First-principles data

At the LAK level, Ru3Ge (#194) (remark: doubtful: the average over energy may be far from the value at the Fermi level itself, and can even change the other way) shows a DOS near EF (about ±0.4 eV) of 1.305 states/eV per atom.
At the r²SCAN level, the VMn2S4(110) surface (#12) (slab thickness = 9.2 Å) shows a vacuum work function of 5.2 eV.